When an individual Zr adatom on the TiN(111) slab whose next-layer N sites are saturated with adsorbed NH is calculated with RPBE (remark: the same calculation in r2SCAN+rVV10 missed its lab check on metal adatoms; the adatom is metastable, as it's lower once it enters or rearranges the surface; it has partly or wholly broken a bond of the surface; an idealized termination), the adsorption energy relative to the free atom (negative = bound) is -6.386 eV. When one impact of a neutral 50 eV Ar atom on β-phase Si₃N₄(0001) with NH₂ at 6.0 and NH at 6.0 per nm², following replacement of 4.0 NH₂ per nm² with F (normal incidence (θ = 0°), target point 0.1 Å from the highest Si atom, passing 0.54 Å from H 0.8 Å above the top and 0.95 Å from N at top level, slab held at 0 K, depth below the uppermost host atom (negative values above it)) is calculated with r²SCAN molecular dynamics (remark: one trajectory, not a mean), the projectile nearest-neighbour distance after 29.5 fs is 1.62 Å, the projectile nearest-neighbour distance after 31.7 fs is 1.59 Å, the projectile nearest-neighbour distance after 57.2 fs is 2.04 Å, the projectile nearest-neighbour distance after 74.9 fs is 2.63 Å, the projectile nearest-neighbour distance after 92.5 fs is 3.07 Å and the projectile nearest-neighbour distance after 126 fs is 3.62 Å. We ran r²SCAN+rVV10 on rev-vdW-DF2 geometries on an ordered monolayer of the thiol C11H22S (R-SH → RS* + H*, R = undec-10-enyl, H* on a surface anion) on adsorbate-free rutile-type TiO₂(110) (molecules packed at 5.23 per nm², 2 to a cell) (remark: this kind of calculation missed its lab check; sensitive to the slab's thickness; such changes were mostly too negative; not every molecule is bonded to the surface; protons moved, so the layer isn't quite the equation's product) and found that its Φ_coated − Φ_uncoated (step in E_vac at zero band bending) is -0.51 eV. We ran rev-vdW-DF2 on an ordered monolayer of the thiol C11H25NS (R-SH → RS* + H*, R = 11-aminoundecyl, H* on a surface anion) on bare wurtzite ZnO(10-10) (2.98 molecules per nm², 1 per cell) (remark: this kind of calculation missed its lab check) and found that its coating thickness t (highest atom of the surface before coating to highest atom of the monolayer, H ignored) is 9.6 Å. We ran ωB97M-V//r²SCAN+rVV10 on acetylacetone (enol) adsorbed on bare tetragonal SrTiO3(001), TiO2-ended (0.83 intact molecules per nm²) (remark: the real surface's reconstruction is left out; at best metastable, as a reacted form is lower in r2SCAN+rVV10) and found that its energy of adsorption, negative when adsorption is favorable is -1.81 eV. When Ca_Al-Hf_Al in wurtzite AlN (space group No. 186) (charge -1, spin 1/2, about C1 symmetry, nucleus: Al with 4 N at 1.87 to 1.90 Å, 5.33 Å from the atom with the most spin) is calculated with r²SCAN on HSE06 geometries, the ²⁷Al nuclear quadrupole coupling constant (NQCC) is 2.20 MHz and the N↑ − N↓ in the atom's Voronoi cell is 0.009 electrons. We ran r²SCAN+rVV10//rev-vdW-DF2 on the step Ru(chd)(CO)₃* → Ru(cyclo[CH₂CHCHCHCHCH])(CO)₃* + H* on an Ru(101̄5) slab carrying 5.9 preadsorbed NH per nm² (1.69 nm² cell, chd: 1,3-cyclohexadiene) (remark: the same calculation in rev-vdW-DF2 missed its lab check on clean surfaces' barriers; the layer rearranges into a higher form than its reference, and a lower one may exist; an adsorbed state may be short-lived; the search may have missed a lower arrangement of the layer; DFT didn't follow the whole path) and found that its transition-state energy relative to the adsorbed reactant is 1.41 eV. When a Cl atom (in AlCl2; bonded to Al) of reacted AlCl3 (split into AlCl2 (on Ga and O) and Cl (on Ga)) on bare β-Ga2O3(010) (coverage 0.73 per nm²) is calculated with r²SCAN+rVV10 (remark: the surface is metastable, as it has a lower form; other products may be lower), the Cl–Al bond length is 2.07 Å and the vertical distance above the highest heavy atom of the adsorbate-free surface is 2.8 Å. We ran PBEsol + Landauer transport on the C54 TiSi2(001) / 7 atomic planes of N-terminated rock-salt TaN(111) / C54 TiSi2(001) junction (stack order bottom-up, domain matching of 3:7:3 surface cells, strains within 0.4%, in-plane rotations of close-packed directions of 18° and 18° across successive interfaces, axis convention a < b < c) (remark: the same calculation in r2SCAN missed its lab check on sharp joins of pure metals; an idealized interface; a layer is distorted or partly rebuilt) and found that its ASR (area-specific resistance) is 6.32 fΩ m², its average electron reflection coefficient is 77.3 % and its Landauer G/A is 0.1224 ×10¹⁵ S/m². We ran RPBE//r²SCAN+rVV10 on the etch step (*Si)3CH + HF(g) + HF(g) → (*Si)3CF + HF(g) + H2(g) (HF replacing H, with a second HF as the proton's relay) on 4H-SiC(000-1), with one H on each top C atom (0.98 nm² cell) (remark: not checked against measurements; on the hexagonally stacked one of this polytype's two terraces) and found that its pre-reaction coadsorption energy of the two molecules (negative values indicate binding) is -0.11 eV and its energy of the separated products relative to the separated reactants is 1.44 eV. We ran ωB97M-V/SMD//B3LYP-D4 on the breaking of the boron–oxygen bond of BF₂–OSi(OH)₃, a molecular model of borosilicate glass, by H₃PO₄ together with the H₃O⁺ ion in water (explicit solvation by 3 extra waters, 1 molar etchant in preassociated form, associative channel) (remark: this method missed its lab check) and found that its activation free energy at 25 °C (largest rise from the reactants or any earlier minimum) is 51.5 kJ/mol and its base-10 logarithm of the per-bond Eyring rate in s⁻¹ at 25 °C and a pre-associated etchant concentration of 1 mol L⁻¹ is 3.8. When interstitial B at the tetragonal WSi₂(110)/N-terminated TiN(111) interface (one solute atom per 0.71 nm², with TiN strained 1.2% and 0.4% to fit a 4:9 surface-cell match at 0.2° rotation) is calculated with r2SCAN (remark: not checked against measurements; an idealized interface, with no sites tried inside the TiN; the fracture surfaces are metastable), the free-surface segregation energy (interstitial, bulk WSi₂ reference, solute on the TiN fracture face, negative = binding) is -4.24 eV.